Q: What does PET-OMat-S (machine-learned potential) give for a (010)-oriented surface of B2 Rh2 Sr1 (Fddd, no. 70) (4.7 Å film)?
A: The E_surf is 1.2 J/m^2.

Q: What does MACE-MPA-0 (machine-learned potential) give for the (010) surface of Ti2Ni2GeSi (Pmc21) (14.0 Å film)?
A: The E_surf is 2.1 J/m^2.